Calculated properties

| Formula | Case | Method | Remark | Result |
|---|---|---|---|---|
| amorphous Si0.8Al0.2O1.9 on monolayer WSe2 | - | dielectric-dependent PBE0 | a learned potential made the glass; this method failed its lab check | theoretical gate dielectric bandgap 8.977 eV |
| Mo2N(100) on top of GeSe(100) | - | r²SCAN+rVV10 | - | shortest interfacial contact distance 2.52 Å; interfacial dipole energy -0.03 eV |
| crystalline Ru3Ir on amorphous Al2O3 with 4.5 O/nm² between them | - | r²SCAN with HSE06 band edges | a learned potential made the glass; doubtful | p-type Schottky barrier height 2.80 eV |
| a-HfO2 with a crystalline Cr metal gate, with 7 O/nm² at the interface | - | r²SCAN with HSE06 band edges | a learned potential made the glass; doubtful | p-type Schottky barrier height 3.41 eV |
| amorphous Tm0.9Ti0.1O1.55 on 4H-SiC | - | r²SCAN with hybrid band edges | a learned potential made the glass; 4f levels left out | valence band offset (semiconductor relative to the insulator) 2.33 eV |
| interfacial arsenic impurity on silicon lattice sites, PtSi(001) on Si(001) | 0.84×10¹⁴ cm⁻² | hybrid DFT (HSE06) | a nearly equal site gives another shift; an idealized interface; the same calculation in r2SCAN failed its lab check | energy of the substitutional solute deep inside the Si region, relative to the primary interface site 0.93 eV; energy at the substitutional site in the third Si atomic layer relative to the main interface site 0.23 eV; dopant energy on the Si lattice site in the second Si atomic layer from the interface, relative to the primary interface site 0.00 eV; relative energy E_rel on a lattice site in the 1st atomic plane of Si (main interface site taken as zero) 0.00 eV; relative energy (Si site in bulk-like PtSi vs. main interface site) 1.89 eV |
| largely disordered Pt3Zr on amorphous ZrO2 with 7 O/nm² between them | - | r²SCAN with HSE06 band edges | a learned potential made the glass; doubtful | p-type Schottky barrier height 2.625 eV |
| InBi/AlSb(001) contact | - | DFT (r2SCAN) | - | areal energy density of the interface 0.30 J m⁻² |
| AlAs1−xSbx (x = 0.1875)/InxAl1−xAs (x = 0.375) heterojunction, pseudomorphic on InP(001) | - | HSE06+SOC | - | conduction band offset (second layer relative to the first layer) 0.028 eV; valence band offset (first layer relative to the second layer) 0.092 eV; theoretical Eg(first layer) 1.491 eV; theoretical Eg(second layer) 1.611 eV |
| CuAu(101)/TaN(11−20) (ε-TaN structure) | - | r²SCAN+rVV10 | - | ideal work of separation (W_sep) 1.67 J m⁻²; adhesion work (no more than twice the surface energy of the metal) 1.67 J m⁻²; θc 79 degrees; equilibrium interfacial distance d0 2.07 Å |
| Al0.3125Ga0.6875N/GaN on GaN(10−10) | - | HSE06+SOC | this method failed a lab check: barrier for holes | valence band offset (first layer relative to the second layer) -0.173 eV |
| Li(110) on Si3N4(0001) (α-silicon nitride structure) | - | r²SCAN+rVV10 with HSE06 band edges | - | n-type Schottky barrier height 3.03 eV |
| TaAs(101) on top of CaSnF6(01-12) | - | r²SCAN+rVV10 | this method failed a lab check: work of separation | separation work 0.74 J m⁻² |
| Nb(110)/NbO(110) (niobium monoxide structure) | - | r²SCAN+rVV10 | - | ideal work of separation (W_sep) 3.72 J m⁻²; adhesion work (no more than twice the surface energy of the metal) 3.72 J m⁻²; θc 60 degrees; equilibrium interfacial distance d0 1.58 Å |
| Mo2GaC(0001)/AlGaAs2(112) [zincblende (110)] | - | r²SCAN+rVV10 with HSE06 band edges | this method failed a lab check: a barrier's change between two metals on one substrate | n-type Schottky barrier height 0.51 eV; p-type Schottky barrier height 1.24 eV |
| Be(0001)/Mo-terminated MoB2(0001) (rhombohedral MoB2 structure) | - | r²SCAN+rVV10 | - | ideal work of separation (W_sep) 4.46 J m⁻²; adhesion work (no more than twice the surface energy of the metal) 3.99 J m⁻²; θc 0 degrees; equilibrium interfacial distance d0 1.91 Å |
| a-BeGeO3/GaN | - | r²SCAN with hybrid band edges | a learned potential made the glass; this method failed a lab check: barrier for electrons | conduction band offset (insulator relative to the semiconductor) 1.847 eV |
| AgScO2(0001) on top of BeSiN2(100) | - | r²SCAN+rVV10 | - | separation work 1.53 J m⁻²; shortest interfacial contact distance 2.11 Å; interfacial dipole energy -0.62 eV |
| Pm-3m RuAl(110) on Ia-3d Gd3Ga5O12(110) | - | r²SCAN+rVV10 | - | shortest interfacial contact distance 1.80 Å; interfacial dipole energy 1.92 eV |
| WSeTe/MgAl2Se4 bilayer | - | r²SCAN+rVV10 with HSE06 band edges | - | conduction band offset (top layer relative to the bottom layer) 0.100 eV |
| NiSi(111) on top of KSmS2(10-14) | - | r²SCAN+rVV10 | - | shortest interfacial contact distance 2.17 Å; interfacial dipole energy 0.98 eV |
| Ir(111) on WSi2(001) (molybdenum disilicide structure) | - | r²SCAN+rVV10 | this method failed its lab check | ideal work of separation (W_sep) 5.00 J m⁻²; adhesion work (no more than twice the surface energy of the metal) 5.00 J m⁻²; θc 44 degrees |
| P-3m1 CaMg2Sb2(0001) on I-42d CdSiAs2(110) | - | r²SCAN+rVV10 with HSE06 band edges | - | valence band offset (film relative to the substrate) 0.24 eV; conduction band offset (film relative to the substrate) -0.04 eV |
| MoSi2(001) on top of rhombohedral GeTe(11-20) | - | r²SCAN+rVV10 | - | shortest interfacial contact distance 2.37 Å; interfacial dipole energy -0.10 eV |